compound & symmetry & system & theory & remark & result \\
\hline
CoCu & Cm & - & SevenNet-l3i5 (machine-learned potential) & - & bulk modulus K 204 GPa \\
Ni$_2$Cu$_3$Co$_3$ & P-6m2 & - & PET-OMat-S (machine-learned potential) & - & ΔH$_f$ 0.34 eV/atom \\
LaO$_2$ & Fm-3m & at p = 4 GPa & WC & - & density of states within about 0.2 eV of the Fermi energy 1.697 states/eV per atom; average v$_F$ 1.832 10⁵ m/s \\
WMoS$_4$ & - & 2D form & r2SCAN & - & ionisation energy 6.00 eV \\
Sb2TiAlO6 & Pmm2 & - & PBEsol & - & ρ 5.681 g/cm^3; mean nearest-neighbour distance 1.909 angstrom; cell length a 3.677 angstrom; length of lattice vector b 7.351 angstrom; cell length c 4.481 angstrom; mean Al-site bond distance (CN = 5) 1.874 angstrom \\
BaCoF$_4$ & Cmc2$_1$ & +1% equibiaxial strain in (001) & LDA & - & magnetization M 0.50 μB/atom \\
InB5N6 & R32 & - & PBE+D3(BJ) & - & ρ 3.510 g/cm^3; mean nearest-neighbour distance 1.517 angstrom; cell length a 4.648 angstrom; cell length c 19.19 angstrom; mean In-site bond distance (CN = 3) 1.937 angstrom \\
Pd$_4$SiGe$_3$ & I4mm & [100] axis strained uniaxially by -1.6% & MACE-MPA-0 (machine-learned potential) & - & E$_{strained}$ − E$_{unstrained}$ 1.759 meV atom⁻¹; σ$_{uniaxial}$ (tensile > 0) -2.292 GPa \\
D019 Ti$_3$Ga & P6$_3$/mmc & -1.5% equibiaxial strain in (0001) & PBEsol & without LO-TO splitting & highest optical phonon frequency at Γ 305 1/cm \\
Pb$_2$SnTiS$_6$ & Amm2 & - & rSCAN & doubtful & harmonic mean of the directional hole effective masses 1.369 m_e \\
La2YAl3O9 & P-3m1 & - & AM05 & - & harmonic mean of the directional hole effective masses 0.838 m_e \\
rutile SnO$_2$ & - & (001)-plane biaxial strain: +2%, cell clamped out of plane & MACE-MPA-0 (machine-learned potential) & - & E$_{strained}$ − E$_{unstrained}$ 10.48 meV atom⁻¹; ⟨σ$_∥$⟩ (tension positive) 6.338 GPa \\
HfMoTi2O8 & Cmm2 & - & PBEsol & - & ΔH$_f$ -2.92 eV/atom \\
GeSiO4 & Cmmm & +1.6% biaxial strain in the (001) plane & LDA & - & volume per atom 8.7 Å³/atom \\
NbS2 & - & sheet & PBEsol & - & density of states within about 0.2 eV of the Fermi energy 0.591 states/eV per atom \\
SnWO$_5$ & Pmc2$_1$ & - & r2SCAN & - & distance from O to its farthest first-shell neighbor 1.976 angstrom \\